formula, symmetry, theory, remark, result
SnNi2Sb(011) surface, #51, r2SCAN, "on (011), next to Ni and Sn", dissociative chemisorption energy of H2 with fragments on neighbouring sites at the r²SCAN level -0.18 eV
Sn2Li2Te3, #164, r2SCAN, -, crystallographic density D_x 5.19 g/cm^3; energy relative to competing phases 72 meV atom⁻¹; atomization energy per atom 2.95 eV atom⁻¹
GaZnAgSe3, #8, r2SCAN+rVV10, -, net magnetic moment μ 0.00 μ_B/atom
Al2Zn3S6, #5, r2SCAN, -, V/N 20.4 Å³/atom
LiFe5As4, C2/m, r2SCAN, -, V/N 14.2 Å³/atom
Pr2TeSe2, #62, r2SCAN, -, shear modulus 33 GPa; Young's modulus E 83 GPa
Cu2Ni10Y5, #44, PBEsol, -, crystallographic density D_x 7.39 g/cm^3; energy relative to competing phases 34 meV atom⁻¹; total DOS at the Fermi energy 0.45 per eV per atom
GeSb2Te, #160, r2SCAN+rVV10, -, bulk modulus B 28 GPa
Al2MgS4(0001) surface, #166, "HSE06, as a correction to r2SCAN+rVV10", -, "IP (HSE06, most stable facet) 5.95 eV; EA (HSE06) 2.94 eV"
WSn7Sr16O32, #10, r2SCANh, the magnetic order is undecided, net magnetic moment μ 0.04 μ_B/atom
Hg10GeTcSe4S8, P1, r2SCAN+rVV10, -, crystallographic density D_x 7.39 g/cm^3; energy relative to competing phases 195 meV atom⁻¹; atomization energy per atom 2.34 eV atom⁻¹
GaIn3N4, #121, HSE06+D3, -, V/N 14.0 Å³/atom
Zr2ThLi6N6, #162, HSE06, -, calculated direct band gap 3.44 eV; calculated band-gap energy (incl. SOC) 2.98 eV
AlCaLiN2, #2, "an estimate of Ce³⁺'s light (r2SCAN+U ΔSCF and a learned potential's force constants, scaled to measurement)", -, "estimated E_em (Ce³⁺, 5d→4f) 1.33 eV"
TiAlScO5, #62, HSE06, -, calculated direct band gap 4.85 eV; crystallographic density D_x 3.68 g/cm^3; energy relative to competing phases 39 meV atom⁻¹
CoOF, #31, r2SCAN+U, -, calculated electronic band gap 1.69 eV